We ran rev-vdW-DF2 on RhCl(PF₃)(a) → RhCl(a) + PF₃(a) on nitrogen-precovered rhodium (111) at 6.0 N nm⁻² (1.01 nm² cell) (remark: this method missed its lab check on clean surfaces' barriers; the layer rearranges into a lower form than its reference; the layer has a lower arrangement that the search missed) and found that its reverse activation energy relative to the separately adsorbed products is 1.25 eV.
When the elementary step SiH₄* + Cl* ⟶ SiH₃* + HCl* on Cl-precovered Mo(110) at 8.9 Cl per nm² (1.12 nm² cell) is calculated with r²SCAN+rVV10//rev-vdW-DF2 (remark: the same calculation in rev-vdW-DF2 missed its lab check on clean surfaces' barriers; the layer rearranges into a higher form than its reference, and a lower one may exist; a lower path, on which other bonds change too, may exist; only an estimate, as no saddle converged), the reverse activation energy relative to the separately adsorbed products is 1.20 eV.
We ran optB88-vdW//rev-vdW-DF2 on the reaction HI* → H* + I* on Al-terminated θ-CuAl2(001) precovered with 13.7 O per nm² (1.46 nm² cell) (remark: the same calculation in rev-vdW-DF2 missed its lab check on clean surfaces' barriers; the surface itself rearranges; the layer rearranges into a lower form than its reference; the layer has a lower arrangement that the search missed; the barrier may be far too high, as the path may not begin at the reactant's lowest pose; the saddle has no imaginary mode on a rigid slab; counts from the reactant's rearranged layer; the top may be too high, as its layer is in a higher form than the reactant's; may include a further rebuilding of the surface; the saddle is mainly another motion than the bond's breaking) and found that its reverse activation energy relative to the separately adsorbed products is 3.85 eV.
When Cl transfer to the surface (SiCl₄* → SiCl₃* + Cl*) on the Si-terminated (112) slab of tetragonal MoSi₂ with a preadsorbed O layer of 12.1 atoms nm⁻² (1.24 nm² cell) is calculated with RPBE//rev-vdW-DF2 (remark: the surface itself rearranges; the layer rearranges into a lower form than its reference; the layer has a lower arrangement that the search missed; may include a further rebuilding of the surface), the reverse activation energy relative to the separately adsorbed products is 1.41 eV.
We ran optB88-vdW//rev-vdW-DF2 on the reaction Si2H6* → 2 SiH3* on Si-terminated C54-TiSi2(111) precovered with 3.7 N(CH3)2 per nm² (1.36 nm² cell) (remark: the same calculation in rev-vdW-DF2 missed its lab check on clean surfaces' barriers; the layer rearranges into a higher form than its reference, and a lower one may exist) and found that its reverse activation energy relative to the separately adsorbed products is 0.83 eV and its ETS relative to the gas-phase reactant is 0.46 eV.
We ran r²SCAN+rVV10//rev-vdW-DF2 on the reaction O2* → 2 O* on Ru(0001) precovered with 1.3 (Cp) per nm² (1.59 nm² cell) (remark: the same calculation in rev-vdW-DF2 missed its lab check on clean surfaces' barriers) and found that its reverse activation energy relative to the separately adsorbed products is 4.02 eV.
We ran r²SCAN+rVV10//rev-vdW-DF2 on the surface reaction CH₂CHC(ads) → CH₂(ads) + CHC(ads) on Co/Si-terminated CoSi(100) with preadsorbed Si at a coverage of 15.4 nm⁻² (1.17 nm² cell) (remark: the same calculation in rev-vdW-DF2 missed its lab check on clean surfaces' barriers; the surface itself rearranges; the barrier may be too high, as the path starts above the reactants' lowest state; the slab's lower magnetic state isn't used) and found that its reverse activation energy relative to the separately adsorbed products is 2.76 eV.
We ran RPBE//rev-vdW-DF2 on the formation of SiH₂Cl* and Cl* from SiH₂Cl₂* on the Ni/Si-terminated NiSi(111) slab at an initial coverage of 2.6 Si* per nm² (1.16 nm² cell) and found that its reverse activation energy relative to the separately adsorbed products is 1.67 eV and its ETS relative to the gas-phase reactant is 1.19 eV.
We ran rev-vdW-DF2 on the reaction Ni(CH2CHCH2)(Cp)* → Ni(CH2CHCH2)* + (Cp)* on Al/Ni-terminated NiAl(110) precovered with 12.8 Al per nm² (0.94 nm² cell) (remark: this method missed its lab check on clean surfaces' barriers; the surface itself rearranges; DFT didn't follow the whole path) and found that its reverse activation energy relative to the separately adsorbed products is 2.77 eV.
We ran rev-vdW-DF2 on the reaction H2* + Cl* → HCl* + H* on Ir(111) precovered with 5.8 I per nm² (1.03 nm² cell) (remark: this method missed its lab check on clean surfaces' barriers) and found that its reverse activation energy relative to the separately adsorbed products is 0.64 eV.
We ran RPBE//rev-vdW-DF2 on the reaction CHC* → CH* + C* on Al/Sc-terminated Al3Sc(111) precovered with 13.8 N per nm² (1.16 nm² cell) (remark: the surface itself rearranges; the layer rearranges into a higher form than its reference, and a lower one may exist; an adsorbed state may be short-lived; an adsorbed atom has sunk below the surface; the layer has a lower arrangement that the search missed; the barrier may be too high, as the path starts above the reactants' lowest state; counts from the reactant's rearranged layer; the top may be too high, as its layer is in a higher form than the reactant's; the layer is metastable) and found that its reverse activation energy relative to the separately adsorbed products is 2.58 eV.
We ran optB88-vdW//rev-vdW-DF2 on the reaction SiH4* → SiH3* + H* on Ni-terminated δ-Ni2Si(100) (axes b < a < c) precovered with 1.9 (EtCp) per nm² (1.57 nm² cell) (remark: the same calculation in rev-vdW-DF2 missed its lab check on clean surfaces' barriers; the top lies below the separated reactants or products) and found that its reverse activation energy relative to the separately adsorbed products is -0.07 eV and its ETS relative to the gas-phase reactant is -1.26 eV.